Formula & Space group & Functional & net magnetization [μB/atom] \\
\hline
Na2CuF5 & Imm2, No. 44 & r2SCAN & 0.00 \\